Calculated properties

According to r²SCAN, the strontium tetraborate(110) surface in Pmn2₁ has a surface energy per unit area of 1.09 J m⁻².
At the r²SCAN level, the BaPd₃Sn₂(112̄1) surface in P6mm shows a surface energy per unit area of 0.67 J m⁻².
At the r²SCAN level, the cubic perovskite KPaO₃(210) surface shows a surface energy per unit area of 1.15 J m⁻².
According to r²SCAN, the (0001) surface of Y6FeSb2 in P-62m has a surface energy per unit area of 1.12 J m⁻².
At the r²SCAN level, the (211) surface of CaPt4Si2 in P42/mnm shows a surface energy per unit area of 1.30 J m⁻².
According to r²SCAN+rVV10, the Ba₂Sc₂O₅(010) surface in Ima2 has a surface energy per unit area of 1.30 J m⁻².
At the r²SCAN level, the (0001) surface of HfBeB in P63/mmc shows a surface energy per unit area of 2.91 J m⁻².
At the r²SCAN level, the Mg₂₆SnSe₂₇(100) surface in Fm3̄m shows a surface energy per unit area of 0.37 J m⁻².
At the r²SCAN level, the NaBi₅Ta₄O₁₈(111) surface in Cm shows a surface energy per unit area of 0.90 J m⁻².
At the r²SCAN level, the LaPd₂Ge₂(103) surface in I4/mmm shows a surface energy per unit area of 0.99 J m⁻².
According to r²SCAN+rVV10, the tetradymite-type Sb₂Te₂Se(0001) surface has a surface energy per unit area of 0.16 J m⁻².
According to r²SCAN+rVV10, the Sr₂F₅(022̄1) surface in R3̄m (remark: may be polar) has a surface energy per unit area of 0.52 J m⁻².